Calculated properties

An ordered monolayer of the thiol C12H10S (R-SH → RS* + H*, R = biphenyl-4-yl, H* on a surface anion) on pristine m-ZrO2(-111) (coverage 2.25 molecules nm⁻², 1 per surface cell) was studied in optB88-vdW on rev-vdW-DF2 geometries (remark: not checked against measurements), where its reaction energy per molecule (from the uncoated surface and the gas, negative if favourable) equals -2.50 eV.

An ordered monolayer of the phosphonic acid C2H7O3P (R-PO(OH)2 → RPO3H* + H*, R = ethyl, H* on a surface anion) on clean TiO2 anatase (101) (coverage 3.45 molecules nm⁻², 2 per surface cell) was studied in BEEF-vdW on rev-vdW-DF2 geometries (remark: not checked against measurements), where its reaction energy per molecule (from the uncoated surface and the gas, negative if favourable) equals -1.78 eV.

An ordered monolayer of the phosphonic acid C4H11O3P (R-PO(OH)2 → RPO3* + H2, R = butyl) on bare (111)-oriented copper surface (coverage 5.21 molecules nm⁻², 2 per surface cell) was studied in rev-vdW-DF2 (remark: not checked against measurements; includes a rearrangement of the surface; without spin, though the layer may be magnetic), where its reaction energy per molecule (from the uncoated surface and the gas, negative if favourable) equals -0.49 eV and its reaction energy per area (from the uncoated surface and the gas, negative if favourable) equals -2.6 eV/nm².

An ordered monolayer of the phosphonic acid C12H27O3P (R-PO(OH)2 → RPO3* + H2, R = dodecyl) on bare (110)-oriented molybdenum surface (coverage 4.09 molecules nm⁻², 2 per surface cell) was studied in optB88-vdW on rev-vdW-DF2 geometries (remark: not checked against measurements), where its reaction energy per molecule (from the uncoated surface and the gas, negative if favourable) equals -4.67 eV.

An ordered monolayer of the phosphonic acid C12H24F3O3P (R-PO(OH)2 → RPO3H* + ½ H2, R = 12,12,12-trifluorododecyl) on bare (110)-oriented tungsten surface (coverage 4.72 molecules nm⁻², 1 per surface cell) was studied in BEEF-vdW on rev-vdW-DF2 geometries (remark: not checked against measurements), where its reaction energy per molecule (from the uncoated surface and the gas, negative if favourable) equals -3.08 eV and its work function of the uncoated surface equals 5.07 eV.

Within optB88-vdW on rev-vdW-DF2 geometries, an ordered monolayer of the aminosilane C16H21NSi (O-H* + R-SiMe2(NMe2) → O-SiMe2R* + HNMe2, R = biphenyl-4-yl) on hydroxylated α-Al2O3(0001) (15.3 bridging OH/nm²) (coverage 3.41 molecules nm⁻², 2 per surface cell) (remark: not checked against measurements; includes a rearrangement of the surface) is found to have a reaction energy per molecule (from the uncoated surface and the gas, negative if favourable) of -0.24 eV.

Within rev-vdW-DF2, an ordered monolayer of the silanetriol C8H20O3Si (O-H* + R-Si(OH)3 → O-Si(OH)2R* + H2O, R = octyl) on SiO2(0001) (α-quartz, 9.7 geminal SiOH/nm²) (coverage 4.87 molecules nm⁻², 1 per surface cell) (remark: not checked against measurements; the silanes aren't cross-linked) is found to have a reaction energy per molecule (from the uncoated surface and the gas, negative if favourable) of -0.97 eV and a reaction energy per area (from the uncoated surface and the gas, negative if favourable) of -4.7 eV/nm².

An ordered monolayer of the alkene C13H26 (Si-H* + R-CH=CH2 → Si-CH2CH2R*, R = undecyl) on H–Si(111) (one H on each surface Si) (coverage 3.13 molecules nm⁻², 2 per surface cell) was studied in optB88-vdW on rev-vdW-DF2 geometries (remark: not checked against measurements), where its reaction energy per molecule (from the uncoated surface and the gas, negative if favourable) equals -2.58 eV.